Calculated properties

PBEsol gives substitutional In on the Au site (InAu) (11-fold site) in ZrAu3Al2 [P6_3/mmc] (substitution level 1/18) a ΔE_sub of 1.26 eV. r²SCAN+SOC predicts that a neutral Ca monovacancy (VCa) in CaPt3B [Pm] (30-atom cell, μ_i = μ_i(pure element)) (remark: doubtful: it includes the strain energy of another functional's geometry) has an E_form of 3.39 eV. r²SCAN+rVV10 gives TiNi3Al4 [I4/mmm] a mean density of states in a window of roughly ±0.2 eV centred on E_F of 0.469 states/eV per atom, a near-E_F spin polarization of -6.75 % and a largest atomic spin magnetic moment of 0.741 μB. PBEsol gives a neutral Al monovacancy (VAl) (site 2 of 2) in MnCo5Al4 [P4/mmm] (40 atoms/cell) a mean density of states in a window of roughly ±0.4 eV centred on E_F of 0.628 states/eV per atom, a near-E_F spin polarization of 33.62 % and a largest atomic spin magnetic moment of 2.614 μB. LDA predicts that Ni6In2N [Fm-3m] (remark: doubtful: it includes the strain energy of another functional's geometry) has an E_form of -0.21 eV atom⁻¹. LDA gives a neutral Pt antisite on the Te site (PtTe) (site 2 of 2) in ordered PtSe1.5Te0.5 [P3m1] (36-atom cell, μ_i = μ_i(pure element)) (remark: doubtful: it includes the strain energy of another functional's geometry) an E_form of 1.37 eV. MS-PBEl gives a neutral Sb antisite on the Pd site (SbPd) in MgPt4PdSb [P4/mmm] (28 atoms/cell) a mean density of states in a window of roughly ±0.4 eV centred on E_F of 0.329 states/eV per atom. PBEsol gives a (100)-oriented ordered In0.2Al0.8Sb surface [I-4m2] (t_film = 8.8 Å) an ionisation energy of 4.78 eV.